Simulation summary

Task: estimate the DFT-r2SCAN result for the (100) surface of RuSn2 (space group I4/mcm) (top layer Sn, then Ru).
Answer: surface energy 1.16 J/m2